## Nb1 S2 Se4 Te2 W3, atomically thin sheet
LDA results
remark: doubtful: it includes the strain energy of another functional's geometry
ΔE_mix vs. isostructural 2D NbW3S4Se4 and 2D NbW3Te4Se4: 7.265 meV/atom